Within rev-vdW-DF2, Ir in place of one Ni atom 5.0 Å below the Ni/Si-terminated NiSi(010) surface (axes b < a < c) is found to have a height h of Ir above the top atoms of the bare surface of -4.95 angstrom, a distance of Ir from the ideal lattice position of 0.04 angstrom, a d<sub>min</sub>(Ir–Si) of 2.35 angstrom, a d<sub>min</sub>(Ir–Ni) of 2.69 angstrom, a q<sub>Bader</sub>(Ir) of -1.59 e and a largest host-lattice atomic displacement u<sub>max</sub> of 0.12 angstrom.